First-principles data

Co3TeO6 [R3] / r2SCAN+U shifted to the HSE06 gap / calculated onset above band gap 0.64 eV / onset of direct absorption at 10 per μm 4.28 eV / direct absorption at 589 nm 0.00 per μm / efficiency of an ideal solar cell 0.5 μm thick by direct absorption 2.7 %
PmNd2Na3Te6 [C2/m] / r2SCAN+rVV10 shifted to the HSE06 gap (remark: 4f levels left out) / calculated onset above band gap 0.97 eV / onset of direct absorption at 10 per μm 2.74 eV / direct absorption at 589 nm 0.00 per μm / efficiency of an ideal solar cell 0.5 μm thick by direct absorption 5.5 %
IrSCl [P3m1] / r2SCAN shifted to the HSE06 gap + spin-orbit coupling / calculated onset above band gap 0.12 eV / onset of direct absorption at 10 per μm 2.68 eV / direct absorption at 589 nm 0.00 per μm / efficiency of an ideal solar cell 0.5 μm thick by direct absorption 13.4 %
Ta2Tl4S11 [P-1] / r2SCAN+rVV10 shifted to the HSE06 gap / calculated onset above band gap 0.07 eV / onset of direct absorption at 10 per μm 2.62 eV / direct absorption at 589 nm 0.00 per μm / efficiency of an ideal solar cell 0.5 μm thick by direct absorption 17.5 %